At the HSE level, monoclinic AgUVO$_6$ (P2$_1$/c) shows a computed band gap of 3.04 eV. At the HSE level, Cs2SiAsP (C2/m) shows a computed band gap of 1.88 eV. According to r²SCANh, monoclinic PdTi$_7$Si$_{16}$O$_{48}$ (P2) has a computed band gap of 3.20 eV. At the HSE level, monoclinic Zr$_2$O$_3$Se (P2$_1$) shows a computed band gap of 3.63 eV. At the HSEsol level, triclinic Mg$_3$Zn$_8$InTe$_{12}$ (P1) shows a computed band gap of 1.01 eV. At the HSE level, triclinic Au$_2$SiS$_3$ (P$\bar{1}$) shows a computed band gap of 3.23 eV. According to r²SCAN, triclinic Sn$_4$B$_2$O$_{11}$ (P$\bar{1}$) has a computed band gap of 1.96 eV. According to HSE, triclinic Li$_7$Ag$_{32}$AuF$_{40}$ (P1) has a computed band gap of 1.24 eV. According to HSE, monoclinic ZnSnSiO$_5$ (P2$_1$/m) has a computed band gap of 4.20 eV. According to r²SCAN+rVV10, GaHfSe3 (C2/m) has a computed band gap of 0.76 eV. At the HSEsol level, orthorhombic MgAl$_2$P$_2$S (Pmn2$_1$) shows a computed band gap of 2.48 eV. According to HSE, tetragonal ZnAl$_2$SnAs$_4$ (I$\bar{4}$2m) has a computed band gap of 1.62 eV.